Computed values

Within r²SCAN with HSE06 band edges, antisite In on the Zn sublattice in Zn$_{3}$InGaO$_{6}$ (space group R3m, #160) (Wyckoff 3a (0, 0, 0.52), at the chemical potential limit that most favors the defect) is found to have a formation energy with Fermi level in mid gap of -0.99 eV.
Within r²SCAN with HSE06 band edges, a missing Ba atom in BaAgSeF (space group P4/nmm, #129) (under the most favorable growth conditions for the defect) (remark: further charges may be stable) is found to have a formation energy with Fermi level in mid gap of 0.39 eV.
S on Te's site in Cu2CdSnTe2S2 (space group Fmm2) (in the growth that favours it most) was studied in r²SCAN+rVV10 with HSE06 band edges, where its formation energy with Fermi level in mid gap equals -0.02 eV.
F at the S position in BiInS$_{3}$ (space group P2$_{1}$/m, #11) (Wyckoff 2e, fractional coordinates (0.43, 0.25, 0.15), defect formation energy minimized over allowed chemical potentials) was studied in r²SCAN+rVV10 with HSE06 band edges (remark: further charges may be stable), where its formation energy with Fermi level in mid gap equals 0.25 eV.
Mg on Cu's site in BaCuScS3 (space group Cmcm) (in the growth that favours it most) was studied in r²SCAN with HSE06 band edges, where its formation energy with Fermi level in mid gap equals 0.36 eV.
Within r²SCAN with HSE06 band edges, antisite K on the Ag sublattice in K$_{2}$AgSb$_{3}$O$_{9}$ (space group Pn$\bar{3}$, #201) (under the most favorable growth conditions for the defect) is found to have a formation energy with Fermi level in mid gap of 0.12 eV.
Within r²SCAN with HSE06 band edges, P vacancy in Ca5P8 (space group C2/m) (site 4i at 0.45 0 0.34, in the growth that favours it most) is found to have a formation energy with Fermi level in mid gap of 1.01 eV.
Within r²SCAN+rVV10 with HSE06 band edges, antisite Se on the Cd sublattice in HgCd$_{2}$Se$_{3}$ (space group Cc, #9) (Wyckoff 4a (0.5, 0.08, 0.5), at the chemical potential limit that most favors the defect) (remark: further charges may be stable) is found to have a formation energy with Fermi level in mid gap of 1.51 eV.